{"formula": "Sr/Zr co-doped CaTiO3 perovskite (1 Sr replacing Ca and 1 Zr replacing Ti per 8 f.u.)", "case": "disorder modeled by one quasirandom supercell at zero stress", "xc": "PBEsol", "remark": "not checked against measurements; the perovskite cell's tilts and polarity may come from its cation order", "energy of formation from the perovskites, 0.875 CaTiO3 + 0.125 SrZrO3 [meV per formula unit]": 58.4}
{"formula": "missing O atom near the interface of SiO2 on a relaxed Si0.25Ge0.75(001) substrate", "case": "at a depth of 0.0 Å in amorphous SiO2 from interface 1, 2-fold coordinated by Si", "xc": "HSE06", "remark": "one site in one model", "integrated spin density in charge state 0 [μB]": 0.00, "shortest Si···Si separation across the vacancy, charge state 0 [Å]": 2.43}
{"formula": "monoclinic Al7BN8", "sg": "Cm, No. 8", "case": "Ni at the Al position, ordered-alloy cell, site 4b, N coordination number 4, mean interatomic distance to these N atoms 1.90 Å", "xc": "HSE06", "remark": "less sure for a partly filled d or f shell; a charge may not be stable; the carriers may be the host's own; the host's gap may be too narrow; this method missed its lab check", "transition level ε(-2/-3) measured from the VBM [eV]": 5.04, "transition level ε(-2/-3) measured down from the CBM [eV]": 0.01}
{"formula": "amorphous In-Ga-Zn oxide (In:Ga:Zn = 1:2:1)", "case": "O atom (neighbours Zn at 1.87 Å (which has 4 O), Ga at 1.90 Å (3 O), In at 2.04 Å (5 O); 3.27 Å from the defect) at an O vacancy (charge 0; the missing O was bonded to 2 Ga and 1 Zn; nearest metals Zn at 1.6 Å, Ga at 1.7 Å, Ga at 2.3 Å, Ga at 2.8 Å and Zn at 3.7 Å)", "xc": "LAK with a full core hole on r2SCAN geometries", "remark": "such values missed their lab check; a learned potential made the glass", "O K-edge XAS onset shift vs. the same atom in the defect-free structure [eV]": -0.16, "O K-edge XAS spectral centroid relative to that of the same atom in the absence of the defect [eV]": 0.22}
{"formula": "a shorted capacitor of wurtzite AlN (0001) between Pt(111) electrodes", "case": "8 cation planes thick, fcc Pt strained to fit the film, abrupt single-domain model, with 1 N added for each outermost cation at its top interface, polarized toward the top interface", "xc": "LDA on r2SCAN+rVV10 geometries", "remark": "the same calculation in HSE06 missed its lab check; an electrode reconstructed", "conduction-band offset from the electrode Fermi level (P away from the interface) [eV]": 3.04, "n-type Schottky barrier with polarisation pointing towards the interface [eV]": 1.98, "depth of the valence-band maximum below the electrode Fermi level (P away from the interface) [eV]": 1.24, "p-type SBH (polarization into the interface) [eV]": 2.31}
{"formula": "hydroxylated anatase TiO2(001), with 4.7 terminal OH per nm²", "case": "recoil ejection of OH from the surface, kick along the outward normal to the group OH as a whole, which has 1 O-Ti bond to the surface and whose O lies 0.75 Å below the highest atom, 1.28 nm² cell at 0 K", "xc": "r2SCAN", "remark": "not checked against measurements", "single-point removal energy of neutral OH with no geometry optimization [eV]": 5.19}
{"formula": "amorphous InGaZnO_x (In/Ga/Zn molar ratio 4/1/1)", "case": "O atom (neighbours Ga at 1.81 Å (which has 3 O), In at 2.12 Å (6 O), In at 2.25 Å (5 O); 3.59 Å from the defect) at an O vacancy (charge +1; the missing O was bonded to 2 In, 1 Ga and 1 Zn; nearest metals Zn at 1.9 Å, Ga at 2.0 Å, In at 2.5 Å, In at 2.7 Å and Ga at 3.2 Å)", "xc": "HSE06 on r2SCAN geometries", "remark": "not checked against measurements; a learned potential made the glass; the structure isn't a minimum in HSE06; this form is never the stable one in HSE06", "one-third of the trace of the ¹⁷O hyperfine tensor [MHz]": -27.8, "smallest-magnitude principal value of the ¹⁷O hyperfine tensor [MHz]": -12.5, "¹⁷O hyperfine coupling A_yy (intermediate-magnitude principal value) [MHz]": -13.3, "¹⁷O hyperfine principal value (largest in magnitude) [MHz]": -57.5}
{"formula": "reaction Ir(C2H4)2(Cp)* → Ir(C2H4)(Cp)* + C2H4* on Ir(211) precovered with 7.7 CO per nm²", "case": "surface cell area 1.82 nm²", "xc": "optB88-vdW//rev-vdW-DF2", "remark": "the same calculation in rev-vdW-DF2 missed its lab check on clean surfaces' barriers; any barrier to entering the layer is left out", "apparent activation energy relative to the gas-phase reactant [eV]": -1.73}